Simulation summary

formula	symmetry	system	method	remark	result
FeO2	P42nm	+1.6% uniaxial strain along [100]	mTASK	-	maximum site-projected spin moment 3.410 μ_B
NiAs-type niobium monosulfide	-	uniaxial [1-100] strain of -2%	HISS	-	min. optical phonon freq. at Γ (imag. as negative) 157.2 1/cm
barium magnesium sulfide Ba5MgS6	C2/m	-	DFT-PBEsol	-	K_0 47 GPa
ordered Sn0.5Si0.5Se2	P-1	-	PET-OMat-S+D3(BJ) (machine-learned potential)	-	max. Γ phonon freq. (computed cell) 375.1 1/cm
Mo4Rh3Pt	Fmm2	-	SevenNet-l3i5 (machine-learned potential)	without LO-TO splitting	top zone-centre optical mode 200 1/cm
ordered Mo0.5W0.5V4	P-1	-	r2SCAN+SOC	-	average DOS within approximately ±0.4 eV of the Fermi level 1.308 states/eV per atom
Na2MnSnSe4	I-4	-	PBEsol+DMFT	-	largest persistent d-electron local moment in the paramagnet 4.737 μ_B; largest instantaneous d-shell magnetic moment 4.766 μ_B
francium scandium indium iodide Fr2ScInI6	Fm-3m	-	DFT-r2SCAN	without LO-TO splitting	top zone-centre optical mode 193 1/cm
AlInMgSeS3	P1	-	DFT-HSE06	-	computed energy gap 3.26 eV
In3Ga2AlP6	Pmm2	-	PET-OMat-S (machine-learned potential)	without LO-TO splitting	top zone-centre optical mode 420 1/cm
TiMo2TaSi4	Pmm2	-	DFT-r2SCAN	-	V/N 14.8 Å^3/atom
MgBa2S2Br2	I4/mmm	+2% isotropic strain within the (100) plane	DFT-r2SCAN	-	ε_s 16.0